Computed values

Crystal; System; Functional; Remark; Result
gas-phase oxidative addition IrCp + H2O → IrHCp(OH); -; CCSD(T)//ωB97X-D3(BJ); "the same calculation in ωB97M-V missed its lab check on activation energies; strong spin-orbit coupling is left out; its basis overbinds saddles with such heavy atoms, so the barrier is probably too low"; activation enthalpy at 298 K (from separated reactants, triplet path) -40.3 kJ/mol
the gas-phase ligand exchange HfH2Cl2 + SiH4 → HfH3Cl + SiH3Cl; -; ωB97M-V//ωB97X-D3(BJ); "not checked against measurements; the saddle lies below the separated products"; activation enthalpy at 298 K (from separated reactants, singlet path) 105.6 kJ/mol
the gas-phase abstraction Rh(EtCp)(chd) + OH → Rh(cyclo[C(CH2CH2)CHCHCHCH])(chd) + H2O; chd: 1,3-cyclohexadiene; PW6B95-D3(BJ)//ωB97X-D3(BJ); the same calculation in ωB97M-V missed its lab check on activation energies; activation enthalpy at 298 K (from separated reactants, doublet path) -19.4 kJ/mol
bimolecular gas-phase exchange MoH(O)2Cl + SiH4 → MoH2(O)2 + SiH3Cl; -; PBE0-D3(BJ)//ωB97X-D3(BJ); not checked against measurements; activation enthalpy at 298 K (from separated reactants, singlet path) 71.5 kJ/mol
the gas-phase protolysis Mo(NH2)2F4 + NH3 → Mo(NH2)3F3 + HF; -; ωB97M-V//ωB97X-D3(BJ); this method missed its lab check on activation energies; activation enthalpy at 298 K (from separated reactants, singlet path) 47.9 kJ/mol
bimolecular gas-phase exchange WH3(O)Cl + SiH4 → WH4(O) + SiH3Cl; -; r2SCAN-D4//ωB97X-D3(BJ); "not checked against measurements; the saddle lies below the separated products"; activation enthalpy at 298 K (from separated reactants, singlet path) 65.3 kJ/mol
gas-phase formation of Ru(HCOO)Cl3 and HCl from RuCl4 and HCOOH by protonolysis; -; PBE0-D3(BJ)//ωB97X-D3(BJ); "the same calculation in ωB97M-V missed its lab check on activation energies; a ground state's spin is unsure"; activation enthalpy at 298 K (from separated reactants, singlet path) 47.7 kJ/mol
gas-phase protolysis SiH(N(CH3)2)(NH2)2 + NH3 → Si(N(CH3)2)(NH2)3 + H2; -; PBE0-D3(BJ)//ωB97X-D3(BJ); the same calculation in ωB97M-V missed its lab check on activation energies; activation enthalpy at 298 K (from separated reactants, singlet path) 129.7 kJ/mol
gas-phase reaction between WOF4 and HF yielding the addition product W(OH)F5; -; PW6B95-D3(BJ)//ωB97X-D3(BJ) (ωB97X-V for some structures); not checked against measurements; activation enthalpy at 298 K (from separated reactants, singlet path) 60.2 kJ/mol
gas-phase protolysis of the iridium acetylacetonate Ir(acac)(CO)2 by PH3 to give Ir(PH2)(CO)2 + Hacac (enol); Hacac: acetylacetone (enol), acac: acetylacetonate; ωB97M-V//ωB97X-D3(BJ); "this method missed its lab check on activation energies; the saddle lies below the separated products"; activation enthalpy at 298 K (from separated reactants, singlet path) 64.7 kJ/mol
gas-phase formation of Ni(CH2CHCH2)(CH3CH2O) and CH3CHCH2 from Ni(CH2CHCH2)2 and CH3CH2OH by protonolysis; -; ωB97M-V//ωB97X-D3(BJ); "this method missed its lab check on activation energies; the saddle lies below the separated products"; activation enthalpy at 298 K (from separated reactants, singlet path) 46.4 kJ/mol
the gas-phase protolysis SiCl3F + HF → SiCl2F2 + HCl; -; r2SCAN-D4//ωB97X-D3(BJ); the same calculation in ωB97M-V missed its lab check on activation energies; activation enthalpy at 298 K (from separated reactants, singlet path) 99.9 kJ/mol
gas-phase formation of MoOCl2I2 and HCl from MoOCl3I and HI by protonolysis; -; ωB97M-V//ωB97X-D3(BJ); this method missed its lab check on activation energies; activation enthalpy at 298 K (from separated reactants, singlet path) 51.5 kJ/mol
gas-phase protonolysis WOCl4 + HN(CH3)2 → WO(N(CH3)2)Cl3 + HCl; -; ωB97M-V//ωB97X-D3(BJ); this method missed its lab check on activation energies; activation enthalpy at 298 K (from separated reactants, singlet path) 24.1 kJ/mol
gas-phase protolysis Ni(EtCp)2 + CH3OH → Ni(CH3O)(EtCp) + EtCpH; EtCpH: 1-ethylcyclopentadiene; ωB97M-V//ωB97X-D3(BJ); "this method missed its lab check on activation energies; the saddle lies below the separated products"; activation enthalpy at 298 K (from separated reactants, triplet path) 84.7 kJ/mol
gas-phase formation of WO(OH)2Cl2 and HCl from WO(OH)Cl3 and H2O by protonolysis; -; CCSD(T)//ωB97X-D3(BJ); "the same calculation in ωB97M-V missed its lab check on activation energies; its basis overbinds saddles with such heavy atoms, so the barrier is probably too low"; activation enthalpy at 298 K (from separated reactants, singlet path) -3.3 kJ/mol